First-principles data

* cubic francium thallium indium bromide (Fr₂TlInBr₆) (Fm-3m, #225): r2SCAN+rVV10 mean Fr Bader volume 47.4 Å³, mean Tl Bader volume 28.4 Å³, mean In Bader volume 15.0 Å³, mean Br Bader volume 40.5 Å³